Computed values

ZrNb3CN3 (P3m1), (11-20) surface, 7.6 Å film
functional: r²SCAN
work function: 3.92 eV

GeMn2Rh3, thin film exposing the (010) face, ~13 Å thick, indexed on the ordered crystal's axes, outermost Mn replaced by Re
functional: HSEsol
remark: doubtful: the result may owe much to the strain of another method's geometry
work function: 5.10 eV